DFT results

rVV10 run on GeBiSbTe₄ in R3̄m, #166 finished: harmonic average of the effective mass of holes over crystal directions = 0.083 mₑ
PBE+D3(BJ) run on InGa3N4 in P3m1 finished: harmonic average of the effective mass of holes over crystal directions = 0.408 mₑ
DFT-r2SCAN run on InI₃ (indium iodide), 2D sheet finished: harmonic average of the effective mass of holes over crystal directions = 0.663 mₑ
DFT-PBEsol run on Ba₂YPaO₆ (barium yttrium protactinium oxide) in Fm3̄m, #225, at a pressure of 10 GPa (remark: doubtful) finished: harmonic average of the effective mass of holes over crystal directions = 0.929 mₑ
DFT (LDA) run on InAl₂GaS₆ (indium aluminum gallium sulfide) in R3, #146, (112̄0) in-plane biaxial strain of +1.2% finished: harmonic average of the effective mass of holes over crystal directions = 0.608 mₑ, strain energy = 2.525 meV atom⁻¹, mean biaxial stress (tension positive) = 1.969 GPa
WC run on Zn₃Cd₂S₃Se₂ in R3m, #160, (0001) in-plane biaxial strain of -1.6% finished: harmonic average of the effective mass of holes over crystal directions = 0.339 mₑ
r2SCAN+rVV10 run on CuH₄VO₄ in P1̄, #2 finished: harmonic average of the effective mass of holes over crystal directions = 2.071 mₑ, largest on-site spin moment = 1.552 Bohr magnetons
DFT-r2SCAN run on 8H-ZnS in P63mc, +2.4% biaxial strain in the (0001) plane, other dimensions held finished: harmonic average of the effective mass of holes over crystal directions = 0.409 mₑ, strain energy = 12.44 meV atom⁻¹, mean biaxial stress (tension positive) = 4.142 GPa; vs observed: unstrained ZnS (phase not stated): hole mass 0.57 m_e (average weighted mass)
DFT-r2SCAN run on SnPN₃ in Amm2, #38 finished: harmonic average of the effective mass of holes over crystal directions = 0.897 mₑ
PBE+D3 run on monoclinic Ag₂CO₃, applied [100]–[010] shear of +1.2% (remark: doubtful) finished: harmonic average of the effective mass of holes over crystal directions = 1.144 mₑ
DFT-PBEsol run on InGa3P3As in Cm, -3% biaxial strain in the (001) plane, other dimensions held finished: harmonic average of the effective mass of holes over crystal directions = 0.180 mₑ, strain energy = 24.28 meV atom⁻¹, mean biaxial stress (tension positive) = -6.144 GPa
DFT-PBEsol run on ZnIn₂O₄ (zinc indium oxide) in Pnma, #62, +2.4% axial strain along [100] at fixed cross-section finished: harmonic average of the effective mass of holes over crystal directions = 1.589 mₑ, strain energy = 5.236 meV atom⁻¹, σ_uniaxial (tensile > 0) = 5.853 GPa
DFT (LDA) run on Ge₂Ga₂O₅ in P3̄m1, #164, at a pressure of 1.5 GPa finished: harmonic average of the effective mass of holes over crystal directions = 0.977 mₑ
DFT-PBEsol run on Tl2Y2S3O in Pm finished: harmonic average of the effective mass of holes over crystal directions = 0.405 mₑ
DFT-PBEsol run on NaLaHf2O6 in Amm2 finished: harmonic average of the effective mass of holes over crystal directions = 1.415 mₑ
DFT-PBEsol run on Hf₂ZrTiO₈ (hafnium zirconium titanium oxide) in Pm, #6 (remark: doubtful) finished: harmonic average of the effective mass of holes over crystal directions = 1.449 mₑ